Computed values

BeSeTeZn [P3m1], under biaxial strain of -1.5% in the (0001) plane; PET-MAD-S 1.6 (machine-learned potential); strain energy E_s: 4.281 meV atom⁻¹; average in-plane stress (tensile positive): -2.076 GPa
HgMgS2 [P-4m2], under biaxial strain of -2% in the (001) plane; SevenNet-l3i5 (machine-learned potential); strain energy E_s: 2.842 meV atom⁻¹; average in-plane stress (tensile positive): -0.924 GPa
delta-Al3Ni2, uniaxial strain ∥ [0001]: +3%; DFT (PBEsol) (remark: doubtful); strain energy E_s: 10.28 meV atom⁻¹
rock salt barium selenide, (001) plane strained biaxially by +1.5%, remaining dimensions unchanged; DFT (PBE); strain energy E_s: 4.387 meV atom⁻¹; average in-plane stress (tensile positive): 1.278 GPa
zinc blende silicon carbide, under biaxial strain of +1% in the (001) plane; Tersoff (force field); strain energy E_s: 2.671 meV atom⁻¹; average in-plane stress (tensile positive): 4.090 GPa
α-zirconium, (0001) plane strained biaxially by +2%, remaining dimensions unchanged; EAM (force field); strain energy E_s: 13.89 meV atom⁻¹; average in-plane stress (tensile positive): 4.962 GPa
MgMoN2 [P63/mmc], (0001) plane strained biaxially by +2%, remaining dimensions unchanged; PET-MAD-S 1.6 (machine-learned potential); strain energy E_s: 15.70 meV atom⁻¹; average in-plane stress (tensile positive): 12.58 GPa
layered LiCoO2 [R-3m], +0.75% biaxial strain in the (0001) plane; RPBE; strain energy E_s: 1.104 meV atom⁻¹; average in-plane stress (tensile positive): 2.692 GPa